Simulation summary

gas-phase reaction Si(CH3)2(N(CH3)2)2 + Si(NH2)(OSiH3)3 → Si(CH3)2(N(CH3)2)(NHSi(OSiH3)3) + HN(CH3)2, second reactant: a molecular model of an amino group on oxide; surface modeled: silicon oxynitride | r²SCAN-D4//ωB97X-D3(BJ) (remark: not checked against measurements) | activation enthalpy ΔH‡ at 298 K for the singlet pathway from isolated reactants 99.3 kJ/mol